With DFT-PBEsol, we obtain for As substituting for Ge in YRu2Ge2 (space group I4/mmm) (1 in 10) a substitution energy of -0.45 eV.
With DFT-PBEsol, we obtain for PtPdNi$_{2}$ (space group R3m, rhombohedral) (remark: without LO-TO splitting) a highest Γ-point phonon frequency of 263 1/cm.
Calculations on copper on the zinc site (Cu$_{\mathrm{Zn}}$) in SrIrZnO$_{5}$ (space group C2/c, monoclinic) (substituted fraction x = 1/4) with BEEF-vdW yield an average DOS within approximately ±0.4 eV of the Fermi level of 0.540 states/eV per atom, a DOS spin polarization near E$_{F}$ of 2.73 %, a total magnetization of the cell of 7.573 μB and a highest spin magnetic moment among all atomic sites of 0.950 μB.
Calculations on a 2D sheet of Zr$_{2}$TiS$_{3}$Se$_{3}$ (space group Cm, monoclinic) (1 layer thick) with DFT (LDA) (remark: doubtful: it includes the strain energy of another functional's geometry) yield an enthalpy of formation of -1.41 eV/atom.
With GLLB-SC, we obtain for MgCd$_{3}$HgSeTe$_{4}$ (space group P1, triclinic) an effective mass of electrons of 0.10 mₑ.
Calculations on CsH$_{2}$N (space group P2$_{1}$/m, monoclinic) with DFT-r2SCAN yield an enthalpy of formation of -0.42 eV/atom. Measurements on CsH2N (P4/nmm) find a formation enthalpy of -118.4 kJ/mol (single crystal, 298 K).
Calculations on Se substituting for Mg (site 2 of 2) in Mg3V2O8 (space group Cmce) (1 in 6) with DFT-HSE06 yield a lattice constant a of 6.045 Å, a unit cell dimension b of 11.55 Å, a c of 8.632 Å, an average bond length at the dopant site (6 nearest neighbors) of 2.349 Å and a ΔV$_{atom}$/V$_{atom}$ of 5.244 %.
With SevenNet-0 (machine-learned potential), we obtain for a neutral zinc monovacancy (V$_{\mathrm{Zn}}$) (site 2 of 2) in MgTiRh$_{4}$Zn$_{2}$ (space group P4/mmm, tetragonal) (32-atom supercell, referenced to the pure elements) an E$_{form}$ of 2.61 eV.
With DFT-r2SCAN, we obtain for Ti$_{2}$W$_{4}$CN$_{5}$ (space group P3m1, trigonal) an average DOS within approximately ±0.4 eV of the Fermi level of 0.413 states/eV per atom.
With DFT-HSE06, we obtain for Ru substituting for Co in La5Co2Sn (space group Fmmm) (1 in 8) an average DOS within approximately ±0.4 eV of the Fermi level of 0.779 states/eV per atom.
Calculations on Zr3TaSi4C8 (space group P1) with optPBE-vdW (remark: doubtful: it includes the strain energy of another functional's geometry) yield a TaSiC$_{2}$–ZrSiC$_{2}$ mixing energy (Cm endmembers as reference) of -8.857 meV per atom.
Calculations on a neutral yttrium monovacancy (V$_{\mathrm{Y}}$) in YNi$_{5}$B$_{2}$ (space group Immm, orthorhombic) (supercell size: 32 atoms) with DFT (LDA) yield an average DOS within approximately ±0.4 eV of the Fermi level of 0.540 states/eV per atom.